Compound & Case & Method & Remark & Quadrupole coupling C_Q of ⁶⁷Zn [MHz] \\
\hline
amorphous InGaZnO4 (cooled at 270 K/ps) & Zn atom (bonded to 4 O; 3.85 Å from the defect) at an O vacancy (charge +2; the missing O was bonded to 1 In, 1 Ga and 2 Zn; nearest metals In at 2.2 Å, Ga at 2.4 Å, Zn at 2.4 Å, Zn at 2.5 Å and In at 3.6 Å) & HSE06 on r²SCAN geometries & such values missed their lab check; a learned potential made the glass & 24.4 \\